First-principles data

MS1 predicts that SrPb5Te6 [C2/m] has a computed lowest direct bandgap of 1.128 eV.
HSEsol gives W2SSe2Te [P3m1] (+0.8% biaxial strain in the (0001) plane) a computed lowest direct bandgap of 1.168 eV.
r²SCAN predicts that Sr5N2Se2 [C2/m] has a me* of 0.28 m_0.
GGA-PBEsol gives Mg7S5Se2 [R-3m] (-1.6% biaxial strain in the (0001) plane) a V/N of 17.7 Å^3/atom.
HSE gives LaPdCuZn [R3m] a V/N of 20.5 Å^3/atom.
GGA-PBEsol gives rocksaline MgWN2 (remark: doubtful) a me* of 0.64 m_0.
HSE gives Ba2TiO4 [I4/mmm] (remark: doubtful) a me* of 0.65 m_0.
rev-vdW-DF2 gives SiC [P6_3/mmc] a formation energy per atom of 0.26 eV/atom. In the lab, SiC (phase not stated) shows a formation enthalpy of -65.3 kJ/mol (298 K, marked uncertain).
GGA-PBEsol gives LaWO4 [Cmmm] a compression modulus of 173 GPa.
GGA-PBEsol gives ScPd6Sb [P4/mmm] (-1.2% biaxial strain in the (100) plane) a V/N of 15.4 Å^3/atom.
mTASK gives Cd5OSe4 [I-4m2] a hole effective mass (harmonic mean over directions) of 0.397 m_0.
BEEF-vdW predicts that Cu3InO6 [Cmmm] has a magnetic moment of 0.21 μB/atom.